Calculated properties

1. ordered BaMg0.5Zn0.5 (space group No. 123): r2SCAN cell volume per atom 37.9 Å³/atom
2. Ir3WV (space group No. 2): r2SCAN cell volume per atom 14.3 Å³/atom